Simulation summary

At the HSE12 level, the (110) surface plane of AuPd$_4$W (#47) (4.5 Å film) (remark: doubtful: the average over energy may be far from the value at the Fermi level itself, and can even change the other way) shows a DOS near E$_F$ (about ±0.2 eV) of 0.311 states/eV per atom.
At the HSE06 level, wolframite-type WZnO$_4$ shows a theoretical width of the largest electronic gap close to E$_F$ of 4.326 eV and a theoretical ε(lowest unoccupied) − ε(highest occupied) of 4.326 eV.